Calculated properties

compound & symmetry & system & theory & result & experiment \\
\hline
ZnF2 & Pbcn & - & DFT (r2SCAN) & density 5.024 g cm⁻³; average nearest-neighbour interatomic distance 1.996 Å; unit cell dimension a 4.687 Å; b-axis lattice constant 5.661 Å; c-axis lattice parameter 5.151 Å; shortest distance between zinc and a neighbouring atom 1.996 Å & ZnF2 (rutile, P42/mnm): density 4.95 g/cm³ (296 K, X-ray density) \\
pentlandite Co9S8 & - & (110) biaxial strain, ε = -0.75% & DFT (r2SCAN) & density 5.750 g cm⁻³; average nearest-neighbour interatomic distance 2.119 Å; minimum distance from S to its nearest neighbors 2.072 Å; maximum distance from S to its first-shell neighbors 2.317 Å; strain perpendicular to the (110) plane 0.608 % & unstrained Co9S8 (Fm-3m): density 5.321 g/cm³ (pycnometry) \\